Computed values

Task: estimate the HSE06+D3 result for Sb8Te9 (R-3m).
Answer: relative contribution of four-phonon processes to the scattering of heat-carrying modes at 300 K, from the Boltzmann transport equation with HSE06 8.2 % and cutoff MFP giving half of the total lattice thermal conductivity at 300 K by the BTE with the HSE06 hybrid functional 11.1 nm

Task: estimate the r2SCAN+rVV10 result for PbZrO4 (I41/a).
Answer: mean atomic volume 12.1 Å³/atom

Task: estimate the r2SCAN+U result for SrCaCu2O4 (P4/mmm).
Answer: net magnetic moment μ 0.00 μ_B/atom

Q: What does DFT (r2SCAN) give for ScNiSn (Pnma)?
A: The minimum over directions of the r2SCAN phonon-limited resistivity ρ at 300 K is 23.08 μΩ cm.

Task: estimate the r2SCAN, harmonic result for YAlN2 (Pna2_1).
Answer: phonon cutoff frequency from r2SCAN 797 1/cm, lowest r2SCAN vibrational frequency among modes that double the unit cell (negative for an imaginary mode) 55 1/cm, band-edge frequency ratio f_upper/f_lower of the first phononic bandgap calculated with r2SCAN (1 if no gap exists) 1.1 and harmonic vibrational heat capacity per unit volume at 298 K calculated with r2SCAN 2.156 MJ/(m³·K)

Task: estimate the the Boltzmann equation for a metal (r2SCAN, scaled by Ziman's formula, with PBEsol's spin-orbit correction) result for Zr2PbSi3 (Pmmn).
Answer: phonon contribution to the resistivity at 77 K from Ziman's formula with the r2SCAN functional and any spin-orbit coupling (SOC) correction 6.24 μΩ cm

Task: estimate the DFT (r2SCAN) result for La6WO12 (R-3).
Answer: volumetric mass density 6.59 g/cm³, signed distance to the hull of all other phases (positive above) -14 meV/atom and cohesive energy (E_coh) 6.96 eV per atom

Q: What does r2SCAN+rVV10 give for ZnIn2SnO6 (R3)?
A: The mean atomic volume is 12.0 Å³/atom.